First-principles data

At the PBEsol level, Rb substituting for K in KGaH (C2/m) (1 in 24) shows a substitutional energy of 0.10 eV.

At the PBEsol level, a neutral Ru-on-Mo antisite (next to 8 Mo) in Mo8Ru (I4/mmm) (27-atom cell) shows a near-Fermi-level density of states (DOS, window half-width ≈ 0.4 eV) of 0.921 states/eV per atom.